Simulation summary

Compound, Symmetry, System, experimental value, Functional, Result
Ca₂H₃PO₆, #189, +3.6% axial strain along [0001] at fixed cross-section, -, PBE0@PBE, calculated band gap 4.3 eV
wurtzite magnesium oxide, #186, +3% equibiaxial strain in (11-20), -, rigid-ion Morse (force field), "energy relative to the unstrained cell 8.504 meV/atom; mean in-plane stress, positive in tension 4.081 GPa"
ordered AlSe₀.₅S₀.₅, #160, using the Ga₂SeS cell parameters, -, r²SCAN+D3(BJ), mean distance to the nearest neighbour 2.376 Å; mean distance from the Al site to its 4 nearest neighbours 2.423 Å
YCd₄AsO₄, #123, -, -, SevenNet-l3i5 (machine-learned potential), shear modulus (Hill average) 28.71 GPa; Young's modulus (Hill average) 77.05 GPa; elastic constant C11 143.3 GPa; elastic constant C12 72.27 GPa; elastic constant C13 48.71 GPa; elastic constant C33 115.6 GPa
cubic barium fluoride, #225, -, band gap = 10.5 eV, DFT (LDA), calculated band gap 6.3 eV
La₂ScIn₉, #164, -, -, DFT (PBE), density of states within about 0.4 eV of the Fermi level 0.482 states/eV per atom
NbReS4, P-6m2, at 2 GPa, -, rev-vdW-DF2, density of states within about 0.2 eV of the Fermi level 0.759 states/eV per atom
tungsten disulfide (WS₂), -, "free-standing 2D crystal, biaxial strain ε_∥ = -1%", -, DFT (PBEsol), electron effective mass 0.63 electron masses
ordered Zr₀.₅Hf₀.₅O₂, #65, -, -, AM05, volume 13 Å³ per atom
CdI2-type silicon disulfide, -, -, -, PBE+D3(BJ), energy relative to the Ibam structure 24.98 meV/atom
SnVGe₂, #115, -, -, DFT (PBEsol), formation energy 0.6 eV per atom
Ge3Si3N8, C2, +1% biaxial strain in the (010) plane, -, PBE0@PBE, calculated band gap 5.1 eV
TaSi₂C₃, #156, -1% equibiaxial strain in (0001), -, DFT (PBEsol), volume 11 Å³ per atom
LiLaNb2O7, I-4m2, -, -, DFT (r2SCAN), calculated smallest direct gap 2.300 eV
NiAs-type molybdenum mononitride, -, -0.75% uniaxial strain parallel to [1-100], -, DFT (PBE), "density of states within about 0.2 eV of the Fermi level 0.485 states/eV per atom; mean Fermi velocity 6.750 10⁵ m/s; energy relative to the unstrained cell 0.866 meV/atom; uniaxial stress, positive in tension -3.624 GPa"
Ir4SiGe3, Pm, on the lattice of Ni4SiGe3, -, rSCAN, density of states within about 0.2 eV of the Fermi level 0.475 states/eV per atom